Simulation summary

crystal & symmetry & functional & result \\
\hline
InIrSe$_3$ & No. 148 & r2SCAN & formation energy -0.48 eV per atom \\
Mg$_{23}$Ga$_6$ & No. 225 & r2SCAN & mean Bader basin volume (Mg) 13.8 Å³; mean Bader basin volume (Ga) 53.5 Å³ \\